Simulation summary

compound, space group, case, functional, result
CaLaCo4Si2, "P-6m2, #187", -, r2SCAN + spin-orbit coupling, magnetic anisotropy energy density -1.97 MJ/m³; magnetic anisotropy ΔE -0.45 meV per magnetic atom
K4LaNp3O12, "Im-3m, #229", -, r2SCAN, heat of formation -2.96 eV atom⁻¹
ScMgSn, "P4/nmm, #129", -, r2SCAN, unsigned quadrupole coupling constant (QCC) of Mg 2.60 MHz; maximum magnesium nuclear quadrupole resonance (NQR) frequency 0.780 MHz; electric field gradient Vzz at Sn 9.40 ×10²¹ V/m²; tin electric field gradient (EFG) asymmetry parameter 0.00
SrMg3Ag, P21/m, -, r2SCAN, unscreened plasma energy of the conduction electrons 4.52 eV; lowest unscreened intraband plasma energy over electric-field directions 4.24 eV; energy of the lowest-lying plasmon 9.34 eV; localized surface plasmon resonance quality factor −ε1/ε2 at 633 nm 1.2; absorptance averaged over the solar spectrum in the opaque limit 24 %; T_vis of a 10 nm film 32 %
CmS, Fm-3m, -, r2SCAN, energy of formation including the spin-orbit interaction -2.117 eV atom⁻¹; Fermi-level density of states g(EF) in the presence of SOC 0.47 per eV per atom
Rb3AgPd2F9, P-3m1, -, r2SCAN, maximum ρλ over the transport axes 675 ×10⁻¹⁶ Ω m²
KNaTeO3, "P-3, #147", -, r2SCAN, CBM effective mass 1.60 m₀
FePd3, "I4/mmm, #139", -, r2SCAN, interband imaginary permittivity ε″ at 3 eV 13; interband imaginary permittivity ε″ at 5 eV 5.2
Au3SnBi2, "Cmcm, #63", 119Sn Mössbauer parameters, r2SCAN+rVV10, isomeric shift of Sn referred to CaSnO3 or SnO2 2.32 mm/s; ΔEQ(Sn) 0.25 mm/s; electric field gradient Vzz at Sn -2.71 ×10²¹ V/m²; tin electric field gradient (EFG) asymmetry parameter 0.92
CdZnO2, "Cmc21, #36", -, r2SCAN, E_above_hull 70 meV per atom; E_coh per atom 3.43 eV atom⁻¹; density ρ 6.75 g/cc
CoNiZnSn, "F-43m, #216", -, r2SCAN, "unscreened plasma energy of the conduction electrons 6.21 eV; energy of the lowest-lying plasmon 17.64 eV; absorptance averaged over the solar spectrum in the opaque limit 44 %; T_vis of a 10 nm film 28 %; mean ε2 over 800–2500 nm (interband only, no Drude term) 8.5"
BaRuSi, "P4/nmm, #129", -, HSE06, theoretical electronic band gap 0.00 eV
AcGeIrO6, "P-31c, #163", -, HSE06, theoretical Eg (direct) 1.72 eV
Sr2BN2H, "Pnma, #62", -, r2SCAN, E_above_hull 0.0 meV per atom; E_coh per atom 4.76 eV atom⁻¹; density ρ 3.62 g/cc
Nb3Cu4Si4, Immm, -, r2SCAN, volume per atom 13.7 Å³ per atom
BiMnCrO6, P42nm, -, r2SCAN+U, heat of formation -1.64 eV atom⁻¹
LaPdBN, "P4/nmm, #129", -, r2SCAN, density of states at the Fermi level 0.39 per eV per atom
PbFe3O(PO4)3, "P21/m, #11", -, r2SCAN+U shifted to the HSE06 gap, direct absorption onset at α = 1 μm⁻¹ 3.48 eV; theoretical blueshift of the absorption onset from the bandgap 0.33 eV; direct absorption onset at α = 10 μm⁻¹ 3.72 eV; direct absorption coefficient at 589 nm 0.00 per μm; ideal solar cell efficiency for a 0.5 μm thick absorber with direct absorption only 1.4 %
TiNiAl2, P4/mmm, -, r2SCAN, "absorption cross section per particle volume (C_abs/V) for a small sphere immersed in water, 400 to 700 nm 16 μm²/μm³; absorption cross section per particle volume (C_abs/V) for a small sphere immersed in water, 700 to 1350 nm 5.7 μm²/μm³"
Na3In2CrO6, "C2/m, #12", -, r2SCAN + spin-orbit coupling, magnetic anisotropy energy density 0.042 MJ/m³; magnetic anisotropy ΔE 0.037 meV per magnetic atom
TlMn3(BO3)4, C2, -, r2SCAN+U, Nv at room temperature 1.1e+20 per cm³; energy separation to the next valence band of the same spin 0.37 eV; separation of the valence-band edges of the two spin channels 0.11 eV
La2PuO6, "Immm, #71", -, r2SCAN, volume per atom 14.2 Å³ per atom
Ti2NiPtGa2, "P-6m2, #187", -, r2SCAN, 3d-projected local density of states at the Fermi level per eV per titanium atom 0.79; 3d-projected local density of states at the Fermi level per eV per nickel atom 0.41; 5d-projected local density of states at the Fermi level per eV per platinum atom 0.21; 4s-projected local density of states at the Fermi level per eV per gallium atom 0.019; 4p-projected local density of states at the Fermi level per eV per gallium atom 0.23
AgInSn2Br6, R3, -, r2SCAN+rVV10, energy spacing of the two uppermost valence bands 0.67 eV
Zr2CoIrAs2, Pm, -, r2SCAN, r²SCAN bandgap excluding SOC 1.20 eV
Zr2Au, I4/mmm, -, r2SCAN, theoretical Eg (with SOC) 0.00 eV
Tm2H4S, R-3m, -, r2SCAN, conduction-band density-of-states effective mass 1.7 m₀; electron effective density of states (Nc) at room temperature 5.7e+19 per cm³; spacing of the two lowest CBs 0.99 eV; hole eff. mass 0.14 m₀; valence-band density-of-states effective mass 0.22 m₀; Nv at room temperature 2.6e+18 per cm³
AgAlCr4S8, F-43m, -, r2SCAN, electric field gradient Vzz at Ag 0.22 ×10²¹ V/m²; silver electric field gradient (EFG) asymmetry parameter 0.00; electric field gradient Vzz at Al 0.095 ×10²¹ V/m²; aluminum electric field gradient (EFG) asymmetry parameter 0.00; unsigned quadrupole coupling constant (QCC) of Al 0.337 MHz; maximum aluminum nuclear quadrupole resonance (NQR) frequency 0.101 MHz
Li2PbNpBr8, "P-1, #2", -, r2SCAN+rVV10, E_above_hull 45 meV per atom; E_coh per atom 3.42 eV atom⁻¹; density ρ 4.84 g/cc; energy of formation including the spin-orbit interaction -1.463 eV atom⁻¹
PtCu2Ga2, "C2/m, #12", -, r2SCAN, Fermi-level density of states g(EF) in the presence of SOC 0.26 per eV per atom
C10H8Br2CdI2N2, "P21/c, #14", -, r2SCAN+rVV10, C 2p electron count per atom (filled states) 2.8; occupied C 2p band center relative to the valence band maximum -5.66 eV; I 5p electron count per atom (filled states) 5.6; occupied I 5p band center relative to the valence band maximum -1.25 eV; Br 4p electron count per atom (filled states) 5.0; occupied Br 4p band center relative to the valence band maximum -2.81 eV
RaFe2F7, "P-1, #2", -, r2SCAN+U, heat of formation -3.09 eV atom⁻¹